According to HSE, a C–K defect pair (C_O–K_i) in alpha-quartz silicon dioxide (ground-state configuration in each charge state) (remark: the supercell may bias an open shell's anisotropy; not checked against measurements) has a ΔE^f (q = 0, hydrostatic, ΔV/V0 = -1.5%) of 83 meV, a ΔE^f (q = 0, hydrostatic, ΔV/V0 = +1.5%) of -68 meV, a formation energy at -2% (001) biaxial strain relative to the unstrained crystal, q = 0 of 248 meV, a formation energy at +2% (001) biaxial strain relative to the unstrained crystal, q = 0 of -176 meV, an E_form(ε = -1%) − E_form(ε = 0), uniaxial σ ∥ [100], q = 0, lowest-energy orientation of 26 meV and an E_form(ε = +1%) − E_form(ε = 0), uniaxial σ ∥ [100], q = 0, lowest-energy orientation of -68 meV.
At the HSE level, a complex of Cl at the C position and vanadium at the Si position in 4H-carborundum (ground-state configuration in each charge state) (remark: not checked against measurements) shows a formation enthalpy change ΔHf of the defect (q = +3, EF = E_VBM) at -1.5% hydrostatic volumetric strain of 272 meV, a formation enthalpy change ΔHf of the defect (q = +3, EF = E_VBM) at +1.5% hydrostatic volumetric strain of -268 meV, a change in defect formation energy at -2% biaxial strain in the (001) plane for charge state +3, with the Fermi level at the VBM of 1131 meV, a change in defect formation energy at +2% biaxial strain in the (001) plane for charge state +3, with the Fermi level at the VBM of -605 meV, a change in defect formation energy at -1% strain under uniaxial stress along [100] for charge state +3, most favorable orientation, Fermi level at the VBM of 369 meV and a change in defect formation energy at +1% strain under uniaxial stress along [100] for charge state +3, most favorable orientation, Fermi level at the VBM of -74 meV.